{"compound": "InGaZnO4 (amorphous)", "system": "Ga atom (bonded to 4 O; 3.64 Å from the defect) at interstitial H (charge -1; as a hydroxyl; nearest metals Zn at 2.2 Å, Ga at 2.2 Å, Ga at 2.6 Å, Zn at 2.8 Å and In at 3.1 Å)", "method": "LAK on r2SCAN geometries", "remark": "such values missed their lab check; a learned potential made the glass; metals trap two of the electrons, and in HSE06 such forms are almost never as stable as charge +1; includes a lasting rearrangement of the glass", "nuclear quadrupole coupling constant C_Q of ⁷¹Ga [MHz]": 6.8}
{"compound": "amorphous ternary oxide containing gallium and zinc in a mole ratio of 2 to 1", "system": "Ga atom (bonded to 4 O at 1.82 to 1.98 Å), no defects, quench #2", "method": "LAK on r2SCAN geometries", "remark": "such values missed their lab check; a learned potential made the glass", "nuclear quadrupole coupling constant C_Q of ⁷¹Ga [MHz]": 27.1}